Computed values

HfSn4S3Se7 in P3m1 by HSE06+D3(BJ) -> theoretical band gap 0.91 eV